Computed values

At the r2SCAN on a learned potential's geometries level, an added hydrogen atom in amorphous WSi2 (mean value for the set of cells) (remark: a learned potential made the glass; too high, as those sites weren't relaxed in DFT) shows a median energy of its other sites above the most stable of 0.90 eV.
At the r2SCAN on a learned potential's geometries level, an added fluorine atom in amorphous Ta4N5 (mean value for the set of cells) (remark: a learned potential made the glass; too high, as those sites weren't relaxed in DFT) shows a median energy of its other sites above the most stable of 2.73 eV.
According to r2SCAN on a learned potential's geometries, an added hydrogen atom in amorphous Cu50Zr50 (mean value for the set of cells) (remark: a learned potential made the glass; too high, as those sites weren't relaxed in DFT) has a median energy of its other sites above the most stable of 0.64 eV.
According to r2SCAN on a learned potential's geometries, an extra O atom in amorphous W2N (mean over cells) (remark: a learned potential made the glass; too high, as those sites weren't relaxed in DFT) has a median energy of its other sites above the most stable of 2.06 eV.
According to r2SCAN on a learned potential's geometries, an extra H atom in amorphous Ta2N (mean over cells) (remark: a learned potential made the glass; too high, as those sites weren't relaxed in DFT) has a median energy of its other sites above the most stable of 0.72 eV.
At the r2SCAN on a learned potential's geometries level, an added fluorine atom in amorphous TaN (mean value for the set of cells) (remark: a learned potential made the glass; too high, as those sites weren't relaxed in DFT) shows a median energy of its other sites above the most stable of 2.70 eV.